{"compound": "orthorhombic ReSmCs2N4", "space_group": "#31", "system": "temperature: 300", "method": "r2SCAN", "largest principal value of the r2SCAN BTE lattice thermal conductivity tensor at room temperature [W/m-K]": 0.80, "average lattice thermal conductivity κ_L at room temperature without isotope scattering (Boltzmann transport equation, r2SCAN) [W/m-K]": 0.73, "relative weight of four-phonon processes in the scattering of heat-conducting phonons at room temperature (r2SCAN Boltzmann transport) [%]": 25.5, "phonon mean free path at 50% cumulative lattice thermal conductivity at room temperature (BTE, r2SCAN) [nm]": 7.3, "κ_ph,a (300 K, r2SCAN BTE) [W/m-K]": 0.80, "κ_lat,b (300 K, BTE, r2SCAN) [W/m-K]": 0.67}
{"compound": "orthorhombic indium arsenide", "space_group": "#55", "system": "temperature: 300, grain: 50", "experiment": "InAs (F-43m): thermal conductivity = 0.26 W/(cm K) (300 K)", "method": "r2SCAN+rVV10", "largest principal value of the r2SCAN BTE lattice thermal conductivity tensor at room temperature [W/m-K]": 12.33, "average lattice thermal conductivity κ_L at room temperature without isotope scattering (Boltzmann transport equation, r2SCAN) [W/m-K]": 9.62, "relative weight of four-phonon processes in the scattering of heat-conducting phonons at room temperature (r2SCAN Boltzmann transport) [%]": 18.7, "phonon mean free path at 50% cumulative lattice thermal conductivity at room temperature (BTE, r2SCAN) [nm]": 148.1, "κ_ph,a (300 K, r2SCAN BTE) [W/m-K]": 7.26, "κ_lat,b (300 K, BTE, r2SCAN) [W/m-K]": 9.25}
{"compound": "tetragonal Ga2ZnGeN4", "space_group": "#121", "system": "temperature: 300", "method": "r2SCAN", "largest principal value of the r2SCAN BTE lattice thermal conductivity tensor at room temperature [W/m-K]": 91.89, "average lattice thermal conductivity κ_L at room temperature without isotope scattering (Boltzmann transport equation, r2SCAN) [W/m-K]": 98.07, "relative weight of four-phonon processes in the scattering of heat-conducting phonons at room temperature (r2SCAN Boltzmann transport) [%]": 3.4, "phonon mean free path at 50% cumulative lattice thermal conductivity at room temperature (BTE, r2SCAN) [nm]": 351.7, "κ_ph,a (300 K, r2SCAN BTE) [W/m-K]": 86.96, "κ_lat,b (300 K, BTE, r2SCAN) [W/m-K]": 86.96}
{"compound": "rhombohedral GaGe2As", "space_group": "#160", "system": "temperature: 300", "method": "r2SCAN+rVV10", "largest principal value of the r2SCAN BTE lattice thermal conductivity tensor at room temperature [W/m-K]": 41.18, "average lattice thermal conductivity κ_L at room temperature without isotope scattering (Boltzmann transport equation, r2SCAN) [W/m-K]": 42.11, "relative weight of four-phonon processes in the scattering of heat-conducting phonons at room temperature (r2SCAN Boltzmann transport) [%]": 10.1, "phonon mean free path at 50% cumulative lattice thermal conductivity at room temperature (BTE, r2SCAN) [nm]": 199.4, "κ_ph,a (300 K, r2SCAN BTE) [W/m-K]": 41.18, "κ_lat,b (300 K, BTE, r2SCAN) [W/m-K]": 41.18}